According to LAK, InAlN2 in P3m1 has a theoretical maximum bandgap in the neighbourhood of the Fermi energy of 1.325 eV and a theoretical highest occupied to lowest unoccupied eigenvalue gap of 1.325 eV. As measured, Al0.5In0.5N (alloy, wurtzite, P63mc) has an optical gap of 2.56 eV (film, sputtered on sapphire, degenerate n-type 10^20-10^21 cm-3, Burstein-Moss shifted).
According to PBE+D3, rhombohedral ordered Ge₁.₅Si₁.₅N₄ in R3 has a theoretical maximum bandgap in the neighbourhood of the Fermi energy of 2.918 eV and a theoretical highest occupied to lowest unoccupied eigenvalue gap of 2.918 eV.